| Formula | Space group | System | Method | Remark | Result |
|---|---|---|---|---|---|
| Cu(111) with adsorbed CCCHO | - | - | optB88-vdW//rev-vdW-DF2 | the same calculation in rev-vdW-DF2 missed its lab check | formation energy referenced to gas-phase CH4, H2O and H2 5.81 eV |
| O vacancy near the amorphous Al2O3/amorphous SiO2 interface | - | 5.4 Å into the a-Al2O3 layer from interface 2, bonded to 2 Al, EF at EV(a-Al2O3), reference: O2 molecules | HISS | one site in one model; not checked against measurements | E_f (q = +1) 1.86 eV; E_f (q = 0) 6.13 eV |
| PF2 adsorbate on RuAl(100), Al-terminated | - | - | r2SCAN+rVV10//rev-vdW-DF2 | the same calculation in rev-vdW-DF2 missed its lab check; some starts fell apart, so it may be short-lived | formation energy referenced to gas-phase HF, PH3 and H2 -1.51 eV |
| F interstitial in amorphous InGaZnO4 | - | fluoride site at q = -1, F–Zn bond lengths 2.07, 2.10 and 2.11 Å, EF at the CBM, referenced to ½F2 | r2SCAN | a learned potential made the glass; not checked against measurements; one site in one model; includes a lasting rearrangement of the glass | E_f (q = -1) -3.08 eV |
| atomic Ru adsorbed on Ru(0001) precovered with 5.9 CO per nm² | - | in-plane cell area 1.02 nm² | RPBE//rev-vdW-DF2 | the same calculation in rev-vdW-DF2 missed its lab check on clean surfaces | formation energy with respect to Ru(s) 1.63 eV; change in adsorption energy relative to the clean surface (positive = weaker binding) 0.40 eV |
| CHC adsorbed on Pt(111) | - | - | r2SCAN+rVV10//rev-vdW-DF2 | the same calculation in rev-vdW-DF2 missed its lab check | formation energy referenced to gas-phase CH4 and H2 2.94 eV |
| Mo(N(CH3)2)2* on Si-terminated Mo5Si3(110) | - | - | rev-vdW-DF2 | this method missed its lab check | ΔEf [Mo(s), CH4(g), NH3(g), H2(g) reference] 2.81 eV |
| Ta(N(CH3)2)3(NH3) adsorbed on N-terminated ε-TaN(10-11) | - | - | rev-vdW-DF2 | this method missed its lab check | ΔEf [Ta(s), CH4(g), NH3(g), H2(g) reference] 1.02 eV |
| Mo(HN(CH3)2)(NH) adsorbed on Mo/N-terminated β-Mo2N(001) | - | - | r2SCAN+rVV10//rev-vdW-DF2 | the same calculation in rev-vdW-DF2 missed its lab check | ΔEf [Mo(s), CH4(g), NH3(g), H2(g) reference] 1.43 eV |
| substitutional H on an O site in amorphous indium zinc oxide (In/Zn = 1/2) | - | 2 In and 2 Zn in the site's coordination shell, average of 6 such sites, electron chemical potential at the CBM, atomic references ½O2 and ½H2 | HSE06 | a learned potential made the glass; not checked against measurements | E_f (q = +1) 2.75 eV |
| HCO adsorbed on CH-precovered Ir(111) with 3.9 CH per nm² | - | in-plane cell area 1.03 nm² | optB88-vdW//rev-vdW-DF2 | the same calculation in rev-vdW-DF2 missed its lab check on clean surfaces | formation energy referenced to gas-phase CH4, H2O and H2 1.30 eV; change in adsorption energy relative to the clean surface (positive = weaker binding) 0.21 eV |
| W(110) with adsorbed CCHCHC | - | - | rev-vdW-DF2 | this method missed its lab check | formation energy referenced to gas-phase CH4 and H2 2.58 eV |
| extra O atom at an interstitial site near the amorphous Al2O3/amorphous InGaZn4O7 interface | - | 0.6 Å into the amorphous InGaZn4O7 from interface 2, bonded to 1 In + 1 O + 1 Zn at charge 0, bonded to 1 Al + 2 In + 1 Zn at charge -2, Fermi level at the VBM of amorphous InGaZn4O7, against O2 molecules | HSE06 | one site in one model; not converged with the cell's size; not checked against measurements | E_f (q = -1) 2.50 eV; E_f (q = -2) 3.91 eV |
| hexagonal NbN | P-6m2 | neutral N vacancy defect (VN), chemical potentials bounded by the elemental phases or spontaneous vacancy formation, competing compounds not considered | r2SCAN | not checked against measurements | formation energy under Nb-rich conditions 1.96 eV; formation energy under N-rich conditions 4.62 eV |
| self-trapped holes (a peroxide at charge +2) in amorphous In-Ga oxide (In:Ga = 1:5) | - | on atoms within a few Å of an O site at the top of the valence band, originally bonded to Ga at 1.86 Å, In at 2.03 Å, In at 2.13 Å, Fermi level at the conduction band minimum, against the perfect film | HISS | a learned potential made the glass; not checked against measurements, and a related check on crystals missed; one site in one model | E_f (q = +2) 4.89 eV |
| MoO(CH2CHCH2) adsorbed on Mo(110) precovered with 10.7 O per nm² | - | 1.12 nm² cell | RPBE//rev-vdW-DF2 | the same calculation in rev-vdW-DF2 missed its lab check on clean surfaces; the layer rearranges into a higher form than its reference, and a lower one may exist; the layer has a lower arrangement that the search missed | ΔEf [Mo(s), CH4(g), H2O(g), H2(g) reference] 3.66 eV; change in adsorption energy relative to the clean surface (positive = weaker binding) 1.65 eV |
| atomic Cu adsorbed on Al-terminated θ-CuAl2(001) precovered with 2.7 Al per nm² | - | in-plane cell area 1.46 nm² | RPBE//rev-vdW-DF2 | the same calculation in rev-vdW-DF2 missed its lab check on clean surfaces | formation energy with respect to Cu(s) -0.32 eV |
| SiCl2SiCl3 on Ni/Si-terminated NiSi(111) with 2.6 preadsorbed Si atoms per nm² | - | in-plane cell area 1.16 nm² | RPBE//rev-vdW-DF2 | the same calculation in rev-vdW-DF2 missed its lab check on clean surfaces | formation energy referenced to gas-phase HCl, SiH4 and H2 -3.46 eV; change in adsorption energy relative to the clean surface (positive = weaker binding) 0.19 eV |
| COOH adsorbate on TaSi2(10-12), Si-terminated | - | - | rev-vdW-DF2 | this method missed its lab check | formation energy referenced to gas-phase H2O, CH4 and H2 1.12 eV |
| V_OH defect (one H inside an O vacancy) in a-In-Ga-Zn-O with In:Ga:Zn = 1:4:1 | - | mean over 6 sites with 3 Ga around the site, Fermi level at the conduction band minimum, against ½O2 and ½H2 | HSE06 | a learned potential made the glass; not checked against measurements | E_f (q = +1) 3.66 eV |
| extra H atom at an interstitial site near the amorphous SiO2/amorphous InGaZnO4 interface | - | on the a-SiO2 side, 0.6 Å from interface 2, bonds: 1 O at charge +1, 1 Si at charge -1, Fermi level at the valence band maximum of a-InGaZnO4, chemical potential from H2 molecules | r2SCAN | one site in one model; not checked against measurements | E_f (q = +1) -2.11 eV |
| SiBrN(CH3)2 adsorbed on Si-terminated Mo3Si(110) | - | - | optB88-vdW//rev-vdW-DF2 | the same calculation in rev-vdW-DF2 missed its lab check | formation energy relative to CH4(g), NH3(g), SiH4(g), HBr(g) and H2(g) -0.93 eV |
| Rh(CH3C(O)CHC(CH2)O)(acac)2 adsorbed on Rh(211) | - | acac: acetylacetonate | r2SCAN+rVV10//rev-vdW-DF2 | the same calculation in rev-vdW-DF2 missed its lab check; the slab's lower magnetic state isn't used | ΔEf [Rh(s), CH4(g), H2O(g), H2(g) reference] 13.71 eV |
| BBB adsorbate on NbSi2(10-12), Si-terminated | - | - | r2SCAN+rVV10//rev-vdW-DF2 | the same calculation in rev-vdW-DF2 missed its lab check; the surface itself rearranges | formation energy referenced to gas-phase BH3 and H2 -2.67 eV |